Computed values

We ran GGA-PBEsol on ZnPbHg6S8 [Pm] and found that its mean distance from the S site to its 4 nearest neighbours is 2.558 Å.
When InSbS2 [C2/m] is calculated with HSE, the mean distance from the S site to its 4 nearest neighbours is 2.699 Å.
We ran r²SCAN on Ag4Zn2TiGeS8 [C2] and found that its mean distance from the S site to its 4 nearest neighbours is 2.423 Å.